First-principles data

crystal & symmetry & system & method & result \\
\hline
monoclinic Sn$_3$Ge$_2$SiN$_8$ & Pm & [100] axis strained by +1.5%, remaining dimensions unchanged & GGA-PBE & mean distance to the nearest neighbour 1.901 Å; shortest distance from N to its first shell of neighbours 1.762 Å; longest distance from N to its first shell of neighbours 2.061 Å \\
monoclinic CrTiCN & Cm & +2.4% biaxial strain in (001), no Poisson relaxation & GGA-PBEsol & mean distance to the nearest neighbour 2.087 Å; shortest distance from Ti to its first shell of neighbours 2.116 Å; longest distance from Ti to its first shell of neighbours 2.143 Å \\